First-principles data

Formula, Symmetry, System, Method, Remark, Work function Φ [eV]
Ru₃NbGe₂ (1 1 0) surface, P4/mmm, t_film = 6.3 Å, rev-vdW-DF2, -, 4.74
YNiGe2, Cmcm, "(100) surface, 6.1 Å film", HSE06, -, 4.30
IrGa2O6, Pnnm, "(001) surface, 12.5 Å film", r2SCAN, -, 5.91
ScMn2Al5, I4/mmm, "(100) surface, 3.9 Å film", r2SCAN, -, 4.13
CoTi₆S₂ (101̄0) surface, P6̄2m, t_film = 11.6 Å, r2SCAN, doubtful, 3.28
AgTaS₂ (101̄0) surface, P6₃/mmc, t_film = 8.5 Å, HSE06, -, 4.31
CoFe₂Mn (1 1 0) surface, Pmm2, t_film = 5.7 Å, PBEsol, -, 4.32
Mg2LaSnGe, -, "(100) film, about 9 Å thick, with In for the outermost Mg", PBEsol, -, 3.80
Mo₄WNb (0 1 0) surface, Cmm2, t_film = 8.9 Å, HSE06, -, 4.66
Ti4NbCN4, I4/mmm, "(001) surface, 10.6 Å film", r2SCAN, -, 2.79
Ga₃ZnCa (1 0 0) surface, I4̄m2, t_film = 8.3 Å, TM, -, 3.89
ZnIr₃Ru₂ (1 0 1) surface, P4/mmm, t_film = 13.1 Å, r²SCAN+SOC, -, 4.63